{"compound": "adsorbate-free Co(0001)", "system": "surface Co atom (bonded to 9 Co, and to F of the adsorbate; 0.1 Å above the adsorbate-free surface's top heavy atom; one of 4 alike) beside reacted F2 (split into 2 × F (on Co)), surface coverage 1.19 nm⁻²", "method": "r²SCAN on r²SCAN+rVV10 geometries", "remark": "other products may be lower", "Bader charge of Co (ground state) [e]": 0.20, "Bader charge of Co (with the core hole, counting its charge) [e]": 0.06, "local spin moment of Co (ground state) [μB]": 1.95, "local spin moment of Co (with the core hole) [μB]": 0.61}